MoCrGaC [No. 186]
functional: r²SCAN
heat of formation: -0.14 eV atom⁻¹

Ni6AlGe [No. 123]
functional: r²SCAN
heat of formation: -0.33 eV atom⁻¹

CaSiF6·2H2O [No. 14]
functional: r²SCAN
heat of formation: -2.62 eV atom⁻¹
measured: formation enthalpy = -3393 kJ/mol for CaSiF6(H2O)2, or -2.512 eV/atom (monoclinic, 298.15 K)

Y8CoCu2 [No. 12]
functional: r²SCAN
heat of formation: -0.08 eV atom⁻¹

La3MgAl8 [R3m]
functional: r²SCAN
heat of formation: -0.39 eV atom⁻¹

CsZnInI4 [No. 11]
functional: r2SCAN+rVV10
heat of formation: -0.96 eV atom⁻¹

Na2TlPuI6 [R3]
functional: r2SCAN+rVV10
heat of formation: -1.27 eV atom⁻¹

Ag7Zn [No. 225]
functional: r²SCAN
heat of formation: 0.00 eV atom⁻¹

AgPdO2 [C2/m]
functional: r²SCAN
heat of formation: -0.41 eV atom⁻¹

RbLiPbCl6 [P312]
functional: r2SCAN+rVV10
heat of formation: -1.50 eV atom⁻¹

Mg5Au3 [No. 140]
functional: r²SCAN
heat of formation: -0.50 eV atom⁻¹

NpTiI6 [No. 162]
functional: r2SCAN+U+rVV10
heat of formation: -1.13 eV atom⁻¹

Ba2AuIn4Sn3 [P-4m2]
functional: r²SCAN
heat of formation: -0.48 eV atom⁻¹

Ni2CoGe [No. 139]
functional: r²SCAN
heat of formation: -0.12 eV atom⁻¹

CeTeCl [No. 62]
functional: r2SCAN+rVV10
heat of formation: -2.23 eV atom⁻¹

Ti5Ir [No. 65]
functional: r²SCAN
heat of formation: -0.36 eV atom⁻¹

La8Ir5Pt [No. 82]
functional: r²SCAN
heat of formation: -0.84 eV atom⁻¹

ThGa [No. 62]
functional: r²SCAN
heat of formation: -0.60 eV atom⁻¹

RbCoNpN3 [No. 2]
functional: r²SCAN
heat of formation: -0.68 eV atom⁻¹

Sr2Ru2Si2C [No. 12]
functional: r²SCAN
heat of formation: -0.55 eV atom⁻¹

Pd3InAl2 [P4/mmm]
functional: r²SCAN
heat of formation: -0.79 eV atom⁻¹

V4AlC2P [No. 187]
functional: r²SCAN
heat of formation: -0.69 eV atom⁻¹

V6AuSb [No. 200]
functional: r²SCAN
heat of formation: -0.18 eV atom⁻¹

Y2TiIr3 [P63/mmc]
functional: r²SCAN
heat of formation: -0.98 eV atom⁻¹

Hf3Co8In [No. 156]
functional: r²SCAN
heat of formation: -0.22 eV atom⁻¹

CoI2·2H2O [No. 2]
functional: r2SCAN+U+rVV10
heat of formation: -0.82 eV atom⁻¹

LaY3 [No. 166]
functional: r²SCAN
heat of formation: 0.02 eV atom⁻¹

RuPt2 [No. 71]
functional: r²SCAN
heat of formation: 0.02 eV atom⁻¹

La2Zn2Al [No. 65]
functional: r²SCAN
heat of formation: -0.38 eV atom⁻¹

BaPd3Pt2 [No. 191]
functional: r²SCAN
heat of formation: -0.41 eV atom⁻¹

La6ZnSe5 [No. 12]
functional: r2SCAN+rVV10
heat of formation: -1.93 eV atom⁻¹

BaHfAs2 [No. 194]
functional: r2SCAN+rVV10
heat of formation: -1.29 eV atom⁻¹